HSE06 predicts that O-vacancy defect near the interface of an amorphous SiO2 film on amorphous InGaZnO4 (model #2) (5.7 Å into the amorphous SiO2 from interface 1, at a site bonded to 2 Si) (remark: one site in one model; this method missed its lab check) has a U_eff = E(q+1) + E(q−1) − 2E(q) at q = +1 of -2.56 eV. r2SCAN+rVV10 gives scandium and tantalum co-doped Hf0.5Zr0.5O2, antipolar orthorhombic phase (Pbca), at 6.25% and 6.25% of cation sites, respectively (stress-free, one quasi-random Hf14Zr14Sc2Ta2O64 cell) an effective coordination number (ECN) of Ta of 6.8, a mean bond length around Ta of 2.051 Å, an effective coordination number (ECN) of O of 3.4 and a mean bond length around O of 2.131 Å.